Simulation summary

[DD-RSH-CAM] magnesium gallium tin nitride MgGa2SnN4 (Pm, no. 6), neutral antisite Mg on the Sn sublattice, 32-atom cell (remark: doubtful: the k-mesh, or the interpolation on it, may be too coarse): calculated gap between filled and empty levels = 0.413 eV
[HSE06] ordered Ga0.75Al0.25As0.5Sb0.5 (Cmm2, no. 35), neutral As vacancy, 32-atom cell: calculated gap between filled and empty levels = 0.000 eV